Simulation summary

At the r2SCAN meta-GGA level, CH7P7O4 [Pc] shows a calculated band gap of 1.34 eV. At the HSE06 hybrid DFT level, MgNb$_{3}$Ir$_{2}$NiIn$_{2}$ [Amm2] shows a N(E) within ~0.2 eV of E$_{F}$ of 0.345 states/eV per atom. At the r2SCAN meta-GGA level, TiW2Ga3 [Cmmm] shows a calculated band gap of 0.00 eV. According to MACE-MPA-0 (machine-learned potential), GaBiTe$_{2}$ [R$\bar{3}$m] has an elastic modulus C$_{44}$ of 28.95 GPa, a Poisson's ratio (Voigt–Reuss–Hill average) of 0.263, an aggregate compressional wave velocity V$_{P}$ of 2.759 km s⁻¹, a transverse acoustic velocity v$_{T}$ in polycrystalline form of 1.565 km s⁻¹ and a Debye temperature Θ$_{D}$ from the average sound velocity of 162.9 K. At the HSE06 hybrid DFT level, YZrTiNi9 [R3m] (-1% biaxial strain in the (0001) plane) shows a N(E) within ~0.4 eV of E$_{F}$ of 0.623 states/eV per atom, an energy difference ΔE with respect to the unstrained lattice of 2.591 meV atom⁻¹ and an avg. in-plane stress (+ = tension) of -3.358 GPa. According to DFT (PBEsol), Ti$_{4}$Ag$_{3}$AuHg$_{8}$ [I4/mmm] has a density ρ of 12.81 g/cm^3, an average nearest-neighbor distance ⟨d$_{NN}$⟩ of 2.929 Å, a cell length a of 8.582 Å, a lattice constant c of 8.156 Å and an average Hg-site bond length (12 nearest neighbors) of 2.986 Å. At the PBEsol+D3 level, SrHOI [P6$_{3}$mc] shows an electron effective mass of 0.33 m_0. According to r2SCAN meta-GGA, UNi$_{2}$Ge$_{2}$ [I4/mmm] (remark: doubtful) has an E$_{f}$ of -0.52 eV/atom. At the rMS-RPBEl level, VAu$_{4}$ [C2/m] shows a net magnetization of 0.00 Bohr magnetons per atom. In experiments on VAu4 (I4/m), the saturation moment per atom is 0.2 μB (0 K, approximate value, ordered alloy). According to r²SCAN+D3(BJ)-ATM, C$_{16}$H$_{10}$ZnN$_{4}$S$_{4}$ [C2] (-1% (010) biaxial strain) has an orientationally averaged effective hole mass (harmonic average) of 4.072 m_0, an energy difference ΔE with respect to the unstrained lattice of 0.115 meV atom⁻¹ and an avg. in-plane stress (+ = tension) of -0.175 GPa. At the PET-MAD-S 1.6 (machine-learned potential) level, Pt$_{2}$In [I4/mmm] (under an applied pressure of 15 GPa) shows a relative enthalpy ΔH vs. the P63/mmc polymorph of 73.88 meV atom⁻¹. At the DFT (PBEsol) level, TiNi$_{2}$Si$_{6}$ [P$\bar{3}$m1] shows an atomic volume of 14.0 Å³ per atom. According to DFT-LDA, Mn$_{2}$C [Pnnm] (up-up-down-down spin configuration) has a N(E) within ~0.4 eV of E$_{F}$ of 1.279 states/eV per atom and a largest atomic spin magnetic moment of 0.000 Bohr magnetons. According to HSE06 hybrid DFT, HfSnPt$_{2}$Se$_{8}$ [P2/m] (-0.75% (001) biaxial strain) has a calculated smallest valence-to-conduction band gap at the same k-point of 1.488 eV. At the DFT (PBEsol) level, Ag$_{2}$HgGeS$_{4}$ [I$\bar{4}$2m] shows a K$_{0}$ of 66 GPa. According to rVV10, C$_{26}$H$_{10}$F$_{2}$N$_{4}$S$_{2}$ [P$\bar{1}$] (under an applied pressure of 2 GPa) has a calculated smallest valence-to-conduction band gap at the same k-point of 0.441 eV. According to DFT (PBEsol), In$_{6}$GaP$_{2}$Sb$_{5}$ [R3m] (under an applied pressure of 6 GPa) has an atomic volume of 28.2 Å³ per atom. According to HSEsol, C10H6Se2 [P-1] (+2% biaxial strain in the (001) plane) has a calculated smallest valence-to-conduction band gap at the same k-point of 3.220 eV. According to rev-vdW-DF2, ordered TaW$_{0.8}$Mo$_{0.2}$ [P4/mmm] has an E$_{f}$ of -0.12 eV/atom. At the PET-OMat-S (machine-learned potential) level, BaMoSe3 [Pm-3m] shows an E$_{f}$ of -0.81 eV/atom. According to r2SCAN meta-GGA, LaRh$_{2}$O$_{6}$ [P$\bar{3}$1m] (-2.4% (10$\bar{1}$0) biaxial strain) has an atomic volume of 13.0 Å³ per atom. According to HSE06 hybrid DFT, Cs$_{2}$TiCl$_{4}$IBr [I4mm] (remark: doubtful: it includes the strain energy of another functional's geometry) has an E$_{f}$ of -1.83 eV/atom. According to DFT (PBEsol), Li2CdIn [F-43m] has a N(E) within ~0.2 eV of E$_{F}$ of 0.252 states/eV per atom, a mean Fermi speed of 11.04 10⁵ m/s, a shear modulus (VRH average) of 24.01 GPa, an E$_{VRH}$ of 60.44 GPa, an elastic modulus C$_{11}$ of 54.09 GPa and an elastic modulus C$_{12}$ of 35.65 GPa. At the HSE06+D3 level, C$_{3}$H$_{5}$ClN$_{2}$Se [P2$_{1}$/c] shows an atomic volume of 13.2 Å³ per atom.